1T-HfS2 in P-3m1, Zn on Hf's site
functional: DD-RSH-CAM
closest zinc–sulfur distance, charge state 0: 2.30 Å
zinc displacement from the lattice site in the 0 charge state: 0.96 Å
closest zinc–sulfur distance, charge state -2: 2.55 Å
zinc displacement from the lattice site in the -2 charge state: 0.02 Å

molybdenite (MoS2) in #194, Zn interstitial (Zn_i)
functional: DD-RSH-CAM
closest zinc–sulfur distance, charge state 0: 2.46 Å